LiLa3 (Pm-3m); DFT-PBE; bulk modulus 25 GPa
LiBeSb (#129); PET-OMat-S (machine-learned potential); bulk modulus 38 GPa